Computed values

LaRhSi3 (space group I4mm), (101) surface, ending in half a plane of La over Si by r2SCAN → workfunction 2.87 eV
(101) orthorhombic SrAgZn surface (space group #44), outermost layer a half-occupied layer of Ag, subsurface 2 Zn by r2SCAN → workfunction 3.81 eV